Simulation summary

r²SCAN gives Ca3Pd2Zn2As4 (P-3m1) an enthalpy of formation of -0.94 eV per atom. r²SCAN0 predicts that zinc aluminate spinel (Fd-3m, #227) has a calculated smallest direct gap of 7.33 eV, a mass density of 4.70 g/cc and an E_hull (compound itself excluded from the hull) of -70 meV/atom. Experimentally, it has a density of 4.62 g/cm³ (gahnite). TASK predicts that Ag2CdSiSeS3 (Cm, #8) has a TASK-calculated energy separation between the lowest direct gap and the fundamental gap of 0.15 eV. r²SCAN predicts that the (10-3) face of Ta7Nb8C16Bi (P-1, #2) has an E_vac − EF of 3.51 eV. r²SCAN predicts that the (201) face of ThHf2N4 (Pnma, #62) has a surface energy γ of 1.73 J/m². r²SCAN predicts that the (10-10) face of hexagonal close-packed osmium has an E_vac − EF of 5.08 eV. Measurements on it find a work function of 5.34 eV (single crystal, (10-10) face). r²SCAN+U predicts that Cr8O21 (P-1, #2) has a maximum local moment m_max of 2.27 μ_B, a saturation magnetization of 0.00 T and an energy change from FM to the most stable non-FM ordering of -15 meV per magnetic atom. r²SCAN+rVV10 gives YInSe3 (R3m, #160) a barrier height for layer gliding of 2.77 meV Å⁻².